CuAl5(101) surface [P4/mmm, No. 123] (8.2 Å film) was studied in DFT-LDA, where its electronic density of states near the Fermi level (within about 0.2 eV) equals 0.363 states/eV per atom.
Within DFT (PBEsol), a (11-20) film of IrRhZn4Si2 (about 8 Å thick, with Pt for the outermost Ir) is found to have an electronic density of states near the Fermi level (within about 0.2 eV) of 0.203 states/eV per atom.
Within HISS, Cu3SbTe4(100) surface [I-42m, No. 121] (9.0 Å film) (remark: doubtful: the average over energy may be far from the value at the Fermi level itself, and can even change the other way) is found to have an electronic density of states near the Fermi level (within about 0.2 eV) of 0.357 states/eV per atom.
The (001) surface of Ti2ZnN [Cmcm] (4.1 Å film) was studied in DFT (PBEsol), where its electronic density of states near the Fermi level (within about 0.2 eV) equals 0.756 states/eV per atom.
Within HSE12, RhCo2Al4(11-20) surface [R-3m, No. 166] (10.2 Å film) is found to have an electronic density of states near the Fermi level (within about 0.2 eV) of 0.379 states/eV per atom.
CrPdP(10-10) surface [P-62m, No. 189] (5.5 Å film) was studied in DFT (PBEsol), where its electronic density of states near the Fermi level (within about 0.2 eV) equals 0.502 states/eV per atom, its DOS spin polarization near EF equals 41.14 % and its maximum local spin moment equals 3.229 Bohr magnetons.
A (100) film of BaAg2GaGe (about 9 Å thick (on the ordered crystal's own axes), with Au for the outermost Ag) was studied in DFT (PBEsol) (remark: doubtful), where its electronic density of states near the Fermi level (within about 0.2 eV) equals 0.548 states/eV per atom.
Within hybrid DFT (HSE06), Au7Cu2(10-10) surface [P-62m, No. 189] (6.7 Å film) is found to have an electronic density of states near the Fermi level (within about 0.2 eV) of 0.270 states/eV per atom.
Within DFT (r2SCAN), La3NiIn3Ge2(10-10) surface [P-62m, No. 189] (19.4 Å film) is found to have an electronic density of states near the Fermi level (within about 0.2 eV) of 0.508 states/eV per atom.
Within HISS, Ta2NbMo3(110) surface [P4/mmm, No. 123] (6.8 Å film) (remark: doubtful) is found to have an electronic density of states near the Fermi level (within about 0.2 eV) of 0.861 states/eV per atom.
Within DFT (r2SCAN), Ti4Nb3 [I4/mmm] is found to have an electronic density of states near the Fermi level (within about 0.2 eV) of 1.730 states/eV per atom.
The (101) surface of MoIr2 [I41/amd] (7.6 Å film) was studied in DFT (r2SCAN), where its electronic density of states near the Fermi level (within about 0.2 eV) equals 1.001 states/eV per atom.